Compound, System, Functional, Remark, Result
the aqueous cleavage of the Si-Si bond of Si(SiH3)2(OH)-SiH3 (a cluster model of silicon) by HF2⁻, "4 further explicit waters, etchant at 1 mol/L, associative path", ωB97M-V/SMD//B3LYP-D4, "this method missed its lab check; no saddle was found, so a constrained structure stands in for it", Gibbs free energy of TS2 (Si–Si bond cleavage) relative to the separated reactants at 25 °C 70.2 kJ mol⁻¹
Si–Cl bond-breaking reaction of SiCl(OH)2-Cl with water in the aqueous phase, "neat H₂O, associative path, 3 added explicit H₂O", ωB97M-V/C-PCM//B3LYP-D4, this method missed its lab check; a structure keeps a stray imaginary mode, "ΔG‡ of the second TS (Si–Cl scission with H transfer, 25 °C) measured from the separated reactants 19.2 kJ mol⁻¹"
the aqueous cleavage of the In-P bond of In(OH)2(H2O)-PH2 (a cluster model of InP) by HF, "3 further explicit waters, etchant at 1 mol/L, a path on which the metal first binds the new group", r2SCAN-D4/SMD//B3LYP-D4, "this method missed its lab check; no saddle was found, so a constrained structure stands in for it; includes the metal's uptake of water; the metal may hold too few waters", "G_rel(TS2) at 25 °C (In–F bond making, isolated reactants = 0) 31.1 kJ mol⁻¹"
Si–N bond cleavage in Si(NHSiH3)(NH2)2-NH2 (silicon nitride cluster model) via acid hydrolysis with aqueous H3O⁺, "3 additional explicit water molecules, 1 M etchant, associative mechanism", LC-ωPBE-D3(BJ)/SMD//B3LYP-D4, "this method missed its lab check; in ωB97M-V/SMD it lies below a neighboring minimum, so is no barrier from that side", G(TS2) − G(separated reactants) for H transfer at 25 °C -18.3 kJ mol⁻¹; ΔG‡ of TS3 (step with 2 H transfers) with respect to the separated reactants at 25 °C -6.8 kJ mol⁻¹
aqueous-phase silicon–nitrogen bond hydrolysis assisted by NH3 in silicon nitride modeled as the Si(NH2)2F-NHSiH3 cluster, "3 additional explicit water molecules, 1 M etchant, associative mechanism", PBE0-D3(BJ)/SMD//B3LYP-D4, "this method missed its lab check; in ωB97M-V/SMD it lies below a neighboring minimum, so is no barrier from that side", G(TS2) − G(separated reactants) for H transfer at 25 °C 14.4 kJ mol⁻¹; free energy of the third activated complex (H transfer) relative to the sum of the individual reactant free energies at 25 °C -10.8 kJ mol⁻¹
"aqueous reaction SiF3-NH2 + OH⁻ (Si–N scission, SiN_x cluster model)", "3 additional explicit water molecules, 1 M etchant, associative mechanism", PBE0-D3(BJ)/SMD//B3LYP-D4, "this method missed its lab check; in ωB97M-V/SMD it lies below a neighboring minimum, so is no barrier from that side", free energy of the second transition state (2 hydrogen transfers) with respect to the isolated reactants at 25 °C 8.2 kJ mol⁻¹; TS4 Gibbs energy ΔG referenced to the separate reactants at 25 °C (transfer of hydrogen) -47.7 kJ mol⁻¹
reaction of HF with GeH2(SiH3)–OH (model compound for SiGe) that cleaves the Ge–O linkage in aqueous solution, "3 additional explicit water molecules, 1 M etchant, associative mechanism", DLPNO-CCSD(T)/CBS//B3LYP-D4 plus ωB97M-V/SMD solvation, "this method missed its lab check; no saddle was found, so a constrained structure stands in for it", "ΔG_TS2 relative to the free reactants (Ge-O breaking, T = 25 °C) 17.0 kJ mol⁻¹"
HF2⁻-induced rupture of the Si–Br bond of SiH3-Br in aqueous media, "3 additional explicit water molecules, 1 M etchant, associative mechanism", PBE0-D3(BJ)/SMD//B3LYP-D4, "this method missed its lab check; no saddle was found, so a constrained structure stands in for it", "ΔG_TS2 relative to the free reactants (Si-Br breaking, T = 25 °C) -5.9 kJ mol⁻¹"
Ge-O hydrolysis step in acidic wet etching of GeO2 (modeled by the GeCl3-OGeH3 cluster) with aqueous H3O⁺, "3 additional explicit water molecules, 1 M etchant, associative mechanism", ωB97M-V/SMD//B3LYP-D4, "this method missed its lab check; in ωB97M-V/SMD it lies below a neighboring minimum, so is no barrier from that side", G(TS2) − G(separated reactants) for H transfer at 25 °C 58.4 kJ mol⁻¹; free energy of the third activated complex (H transfer) relative to the sum of the individual reactant free energies at 25 °C 58.1 kJ mol⁻¹
aqueous-phase scission of the silicon–germanium bond in SiH2(GeH3)-GeH3 (a molecular model for SiGe) by the F⁻ ion, "3 additional explicit water molecules, 1 M etchant, associative mechanism", LC-ωPBE-D3(BJ)/SMD//B3LYP-D4, "this method missed its lab check; no saddle was found, so a constrained structure stands in for it", "ΔG_TS2 relative to the free reactants (Si-Ge breaking, T = 25 °C) 96.6 kJ mol⁻¹; ΔG‡ for Si-O bond formation via TS3 measured from the separated reactants at 25 °C 101.3 kJ mol⁻¹"
"cleavage of the Si–N bond of Si(OH)2-NH in cyclic Si(OH)2NH(SiH2NH)3, a cluster model for silicon nitride, by aqueous OH⁻", "3 additional explicit water molecules, 1 M etchant, associative mechanism", ωB97M-V/SMD//B3LYP-D4, "this method missed its lab check; in ωB97M-V/SMD it lies below a neighboring minimum, so is no barrier from that side", "G(TS2) − G(separated reactants) for H transfer at 25 °C 51.6 kJ mol⁻¹; relative Gibbs energy of transition state 3 (Si-N cleavage and 2 H transfers, separated reactants = 0, 25 °C) 55.1 kJ mol⁻¹"
the aqueous oxidation of the Ge-H bond of GeH(GeH3)F-H (a cluster model of germanium) by H2O2, "3 further explicit waters, etchant at 1 mol/L, multistep oxidation", ωB97M-V/SMD//B3LYP-D4, "this method missed its lab check; probably too high, as this functional overestimates saddles with a long O-O bond", "Gibbs free energy of TS2 (H–O bond formation, Ge–H and O–O bond cleavage) relative to the separated reactants at 25 °C 144.0 kJ mol⁻¹"
"Ge(GeH3)(SiH3)(OH)-SiH3 + H2O2 reaction in water (Ge–Si bond oxidation, cluster model of SiGe)", "explicit solvation by 3 extra waters, 1 molar etchant, oxidation in more than one elementary step", PBE0-D3(BJ)/SMD//B3LYP-D4, "this method missed its lab check; no saddle was found, so a constrained structure stands in for it", "ΔG_TS2 relative to the free reactants (Ge-Si breaking, T = 25 °C) 61.7 kJ mol⁻¹"
aqueous cleavage of the Si-O bond of Si(OH)2-O in the ring Si(OH)2O(Si(OH)2O) (a cluster model of strained SiO2) by HF with H3O⁺, "extra explicit H2O: 3, etchant: 1 mol/L, preassociated, mechanism: associative", r2SCAN-D4/SMD//B3LYP-D4, this method missed its lab check; a structure keeps a stray imaginary mode, "Gibbs free energy ΔG at 25 °C of the second transition state, involving cleavage of the Si–O bond and 3 hydrogen transfers, referenced to infinitely separated reactants 2.7 kJ mol⁻¹"
wet-etch step in which aqueous HF2⁻ breaks the Si(OH)-Si bond at a Si(111)-like corner of the H-capped Si10 cage, "3 additional explicit water molecules, 1 M etchant, associative mechanism", r2SCAN-D4/SMD//B3LYP-D4, "this method missed its lab check; no saddle was found, so a constrained structure stands in for it", G_TS2 − ΣG(isolated reactants) at 25 °C (cleavage of the Si–Si bond and transfer of H) 62.7 kJ mol⁻¹
the aqueous cleavage of the Sc-O bond of ScF2(H2O)-OSc(OH)2(H2O) (a cluster model of Sc2O3) by HF, "3 further explicit waters, etchant at 1 mol/L, a path on which the metal first binds the new group", r2SCAN-D4/SMD//B3LYP-D4, "this method missed its lab check; in ωB97M-V/SMD it lies below a neighboring minimum, so is no barrier from that side; includes the metal's uptake of water; the metal may hold too few waters; forms with a further bridge, which can be much lower, were left out", "ΔG_TS2 relative to the free reactants (Sc-O breaking, T = 25 °C) -78.8 kJ mol⁻¹"
reaction of the In2O3 model cluster In(OH)2(H2O)-OIn(OH)2(H2O) with HF2⁻ and NH4⁺ in water that breaks the In–O bond, "3 extra explicit H2O, [preassociated etchant] = 1 M, via initial coordination of the entering group to the metal", LC-ωPBE-D3(BJ)/SMD//B3LYP-D4, "this method missed its lab check; no saddle was found, so a constrained structure stands in for it; in ωB97M-V/SMD it lies below a neighboring minimum, so is no barrier from that side; includes the metal's uptake of water; the metal may hold too few waters; forms with a further bridge, which can be much lower, were left out", "ΔG_TS2 relative to the free reactants (In-O breaking, T = 25 °C) -35.2 kJ mol⁻¹"
water attack on B(OH)F–OSi(OH)3 with B–O bond rupture in the aqueous phase (molecular model of borosilicate glass), "neat H₂O, associative path, 3 added explicit H₂O", ωB97M-V/C-PCM//B3LYP-D4, "this method missed its lab check; in ωB97M-V/SMD it lies below a neighboring minimum, so is no barrier from that side", G(TS2) − G(separated reactants) for H transfer at 25 °C 13.3 kJ mol⁻¹; free energy of the third activated complex (H transfer) relative to the sum of the individual reactant free energies at 25 °C 24.8 kJ mol⁻¹
water attack on SiF3–OB(OH)2 with Si–O bond rupture in the aqueous phase (molecular model of borosilicate glass), "neat H₂O, associative path, 3 added explicit H₂O", ωB97M-V/SMD//B3LYP-D4, "this method missed its lab check; in ωB97M-V/SMD it lies below a neighboring minimum, so is no barrier from that side", "G(TS2) − G(separated reactants) for H transfer at 25 °C 5.9 kJ mol⁻¹; relative Gibbs energy of TS4 (Si-O bond breaking, 25 °C, separated reactants set to zero) 15.7 kJ mol⁻¹"
the aqueous cleavage of the Si-Ge bond of SiH(SiH3)2-GeH3 (a cluster model of SiGe) by HF, "3 further explicit waters, etchant at 1 mol/L, associative path", PBE0-D3(BJ)/SMD//B3LYP-D4, "this method missed its lab check; no saddle was found, so a constrained structure stands in for it; in ωB97M-V/SMD it lies below a neighboring minimum, so is no barrier from that side", "ΔG_TS2 relative to the free reactants (Si-Ge breaking, T = 25 °C) 112.5 kJ mol⁻¹"
Si–O bond cleavage in the silicon cluster model Si(SiH3)3-OH by HF in aqueous solution, "3 additional explicit water molecules, 1 M etchant, associative mechanism", PBE0-D3(BJ)/SMD//B3LYP-D4, "this method missed its lab check; in ωB97M-V/SMD it lies below a neighboring minimum, so is no barrier from that side", "Gibbs free energy ΔG at 25 °C of the second transition state, involving cleavage of the Si–O bond and 2 hydrogen transfers, referenced to infinitely separated reactants 63.9 kJ mol⁻¹"
"the aqueous cleavage of the Si-O bond of SiH-O at a corner of the cage Si4O6, whose other corners bear H (a cluster model of hydrogen silsesquioxane) by HF", "3 further explicit waters, etchant at 1 mol/L, associative path", LC-ωPBE-D3(BJ)/SMD//B3LYP-D4, "this method missed its lab check; in ωB97M-V/SMD it lies below a neighboring minimum, so is no barrier from that side", "Gibbs free energy ΔG at 25 °C of the second transition state, involving cleavage of the Si–O bond and 2 hydrogen transfers, referenced to infinitely separated reactants 16.0 kJ mol⁻¹"
the aqueous cleavage of the B-O bond of B(OH)2-OSi(OH)3 (a cluster model of borosilicate glass) by HF with HCl, "3 further explicit waters, etchant at 1 mol/L, its parts already together, associative path", LC-ωPBE-D3(BJ)/SMD//B3LYP-D4, "this method missed its lab check; in ωB97M-V/SMD it lies below a neighboring minimum, so is no barrier from that side", G(TS2) − G(separated reactants) for H transfer at 25 °C 19.2 kJ mol⁻¹
cleavage of the Si–Si bond in the Si cluster model Si(OH)3-SiH3 by aqueous OH⁻, "no further explicit waters, etchant at 1 mol/L, associative path", DLPNO-CCSD(T)/CBS//B3LYP-D4 plus ωB97M-V/SMD solvation, "this method missed its lab check; in ωB97M-V/SMD it lies below a neighboring minimum, so is no barrier from that side; with so few waters the separated reactants lie too high, so the etchant seems too reactive", Gibbs free energy of TS2 (Si–Si bond cleavage) relative to the separated reactants at 25 °C -35.2 kJ mol⁻¹